| formula | symmetry | method | ε2 at 3 eV excluding the intraband (Drude) term | ε2 at 5 eV excluding the intraband (Drude) term |
|---|---|---|---|---|
| Ca5Au2Ga2 | Cmce, no. 64 | r2SCAN meta-GGA | 3.3 | 6.5 |
| SrPt4In6 | I-42m, no. 121 | r2SCAN meta-GGA | 19 | 6.2 |